DFT results

HfF4(100) with one added HfF4 unit, reaction Hf* + 4 F* + 2 Hacac(g) → HfF2(acac)2(g) + 2 HF(g) at the added Hf atom (originally bonded to 6 F), 1.52 nm² cell | rev-vdW-DF2//r²SCAN+rVV10 (remark: r2SCAN+rVV10 missed its lab check on which materials etch) | overall reaction energy per atom removed 1.04 eV
ZnGaInO4 (P2/m, No. 10), Hf–Hf complex (HfIn–HfIn), Ga and Zn ordered in rows, charge +2, on the In site with 6 O at 2.17 to 2.23 Å, atom: O with 2 Ga at 1.86 to 2.05 Å and 2 Zn at 2.04 Å, 5.0 Å from the defect | HSE06 ΔSCF on r²SCAN geometries (remark: such values missed their lab check) | core-level O 1s binding-energy shift (relative to the same site in the perfect crystal) 0.95 eV | core-level O 1s binding-energy shift (relative to the mean over O's sites in the perfect crystal) 1.01 eV
hydroxylated α-Al2O3(0001), with 15.3 bridging OH per nm², reaction O-H* + Al(OiPr)3 → O-Al(OiPr)2* + iPrOH (first ligand exchange), 1.37 nm² cell | RPBE//r²SCAN+rVV10 (remark: r2SCAN+rVV10 missed its lab check on barriers) | activation barrier (from the adsorbed state) 0.35 eV | transition-state energy (relative to the separated reactants) -0.59 eV
GaSb (F-43m, No. 216), antiphase boundary with (110) as its boundary plane, at a hole carrier density nh of 10×10^20 cm^-3 | r²SCAN | expansion normal to the fault 0.019 Å
Al2O3/GaN(0001) interface with a nearby oxygen vacancy, 0.8 Å into the amorphous Al2O3 from interface 1, the Ga face, (0001), of GaN against Al2O3, at a site bonded to 2 Al + 1 Ga, Fermi level at the VBM of GaN, against O2 molecules | r²SCAN (remark: one site in one model; a lower structure may be missing; not checked against measurements) | formation energy (charge +2) 2.45 eV
a-InGaZnO (In:Ga:Zn = 3:2:1), O atom (bonded to 2 In, 1 Ga and 1 Zn at 1.90 to 2.20 Å), melt-quench model no. 2, without defects | LAK on r²SCAN geometries (remark: such values missed their lab check; a learned potential made the glass) | quadrupole coupling C_Q of ¹⁷O 1.46 MHz
amorphous HfO2 with 6.7 OH per nm², reaction Hf(NMe2)4 → HfC8H24N4(H)* (in which the surface's O-H bond parts, with what it took from the surface in brackets; Hf(NMe2)4 = tetrakis(dimethylamido)hafnium) at a full inhibitor layer of pyrrole (bound by pyrrole + OH* → C4H4N* + H2O; 3.3 per nm²), 1.19 nm² cell, gas at 10 Pa | transition-state theory on r²SCAN+rVV10 (remark: not checked against measurements; from a constrained structure, not a true saddle; one patch of a glass that a learned potential made; the product can fall back, so it assumes a further step that takes 1 s; the top may be a constrained point on the way into the layer; with estimated vibrations) | log10 of the net rate per site in s⁻¹, ignoring competing reactions (150 °C) -2.2 | log10 of the net rate per site in s⁻¹, ignoring competing reactions (250 °C) -5.4 | log10 of the net rate per site in s⁻¹, ignoring competing reactions (350 °C) -7.9
splitting of Ru(CH2CHCHCH)(CO)3* into co-products Ru(CO)3* and CH2CHCHCH* on the (0001) face of ruthenium | rev-vdW-DF2 (remark: the barrier may be far too high, as the path may not begin at the reactant's lowest pose) | Ru-C distance in the transition state (breaking bond) 2.83 Å | magnitude of the transition state's imaginary frequency (rigid slab) 31 cm-1 | net Bader charge on the adsorbate in the transition state -0.78 e | zero-point correction to the forward barrier 0.03 eV
amorphous Si3N4 slab terminated by NH2 (4.3 nm⁻²) and NH (4.3 nm⁻²), Cl atom (bonded to Si; accepting an H bond from N; Cl-Si 2.21 Å) of intact adsorbed SiHCl3, surface concentration Γ = 0.86 nm⁻² | r²SCAN ΔSCF on r²SCAN+rVV10 geometries (remark: not checked against measurements; one small patch, and a learned potential made the glass; the surface is metastable, as it has a lower form) | core-level Cl 2p3/2 binding-energy shift (relative to Cl bonded to Si in gaseous SiHCl3) -3.84 eV | initial-state part of the Cl 2p3/2 shift (relative to Cl bonded to Si in gaseous SiHCl3) -2.51 eV | final-state (screening) part of the Cl 2p3/2 shift (relative to Cl bonded to Si in gaseous SiHCl3) -1.33 eV
low quartz (SiO2), H–H complex (H_{i}–H_{i}), M_tot = 1 μ_B at q = -1, M_tot = 0 μ_B at q = -2 | HSE06 (remark: one charge is never the lowest (negative U); the pair isn't bound at some charges; one vibration describes it poorly; such values missed their lab check) | Huang Rhys factor (charge -1, from the geometry of charge -2) 67 | effective phonon energy (charge -1, along the -1/-2 configuration coordinate) 32 meV | Huang Rhys factor (charge -2, from the geometry of charge -1) 50 | effective phonon energy (charge -2, along the -1/-2 configuration coordinate) 49 meV | emission width at 0 K (hole capture at charge -2) 0.61 eV
amorphous In-Ga-Zn oxide (In:Ga:Zn = 1:3:2), Ga atom (bonded to 4 O; 3.85 Å from the defect) at an O vacancy (charge 0; the missing O was bonded to 2 Ga and 1 Zn; nearest metals Ga at 1.5 Å, Ga at 1.8 Å, Zn at 2.7 Å, Ga at 3.4 Å and Zn at 3.5 Å) | HSE06 on r²SCAN geometries (remark: such values missed their lab check; a learned potential made the glass) | quadrupole coupling C_Q of ⁷¹Ga -18.4 MHz
wurtzite ZnO with Ca on 8.33% of the cation sites, (0001) film at -3% biaxial strain, one quasi-random Zn44Ca4O48 cell | r²SCAN+rVV10 (remark: not checked against measurements) | electromechanical coupling kt² 5.0 %